Formula  Symmetry  System  Theory  Remark  Result
Ti3PbO  Pm-3m  -  HSE06  -  electronic DOS in a window of about ±0.2 eV centered on the Fermi energy 0.391 states/eV per atom; spin polarisation of the electronic states near the Fermi level -3.73 %; G_Hill 89.15 GPa; Young's modulus E in the Hill approximation 203.2 GPa; elastic constant C11 221.2 GPa; elastic constant C12 30.25 GPa
Ni3Cd  I4/mmm, no. 139  on the lattice of Ni3Ga  r²SCAN+SOC  -  electronic DOS in a window of about ±0.2 eV centered on the Fermi energy 0.966 states/eV per atom; maximum site-projected spin moment 0.567 Bohr magnetons; largest orbital moment magnitude on any atom 0.058 Bohr magnetons
PbMoSe3Te  Pm, no. 6  -  r²SCAN+rVV10  -  electronic DOS in a window of about ±0.2 eV centered on the Fermi energy 0.592 states/eV per atom
SrCu2Ga2  P4/nmm, no. 129  -  LDA  -  electronic DOS in a window of about ±0.2 eV centered on the Fermi energy 0.485 states/eV per atom
Tl2WBr6  Fm-3m, no. 225  -3% biaxial strain in the (111) plane, other dimensions held  r²SCAN+SOC  -  electronic DOS in a window of about ±0.2 eV centered on the Fermi energy 0.912 states/eV per atom; strain-induced change in total energy 9.175 meV atom⁻¹; average in-plane stress (σ_xx + σ_yy)/2 (tensile > 0) -1.807 GPa
InAl3As4  I4/mmm, no. 139  -  LDA  -  electronic DOS in a window of about ±0.2 eV centered on the Fermi energy 0.500 states/eV per atom
NiH3  Pm-3m, no. 221  -  PBEsol  -  electronic DOS in a window of about ±0.2 eV centered on the Fermi energy 0.215 states/eV per atom; ⟨v_F⟩ 6.134 10⁵ m/s
ZrAgGa  P63/mmc  on the lattice of ZrCuGa  r2SCAN  -  electronic DOS in a window of about ±0.2 eV centered on the Fermi energy 0.677 states/eV per atom
YPd5Al4  P4/mmm  +1.5% uniaxial strain along [100]  HISS  doubtful  electronic DOS in a window of about ±0.2 eV centered on the Fermi energy 0.301 states/eV per atom
Cu5Ge  C2/m, no. 12  -3.6% biaxial strain in the (100) plane  MS0  -  electronic DOS in a window of about ±0.2 eV centered on the Fermi energy 0.294 states/eV per atom
TiAg  I4_1/amd, no. 141  -  r2SCAN  -  electronic DOS in a window of about ±0.2 eV centered on the Fermi energy 0.612 states/eV per atom; ⟨v_F⟩ 3.897 10⁵ m/s; spin polarisation of the electronic states near the Fermi level -2.49 %; G_Hill 43.99 GPa; Young's modulus E in the Hill approximation 116.7 GPa; maximum site-projected spin moment 1.232 Bohr magnetons
Ta2Nb3  I4/mmm, no. 139  -  PBEsol  -  electronic DOS in a window of about ±0.2 eV centered on the Fermi energy 1.453 states/eV per atom; G_Hill 49.26 GPa; Young's modulus E in the Hill approximation 136.2 GPa; elastic constant C11 277.0 GPa; elastic constant C12 150.4 GPa; elastic constant C13 149.9 GPa